Calculated properties

BF₃ on 1 ML fcc-site H preadsorbed on Ru(0001), coverage 0.99 per nm², intact | r2SCAN+rVV10 | shortest nonbonded distance from adsorbate F to surface Ru 3.60 Å | largest change in B-F bond length on adsorption 0.002 Å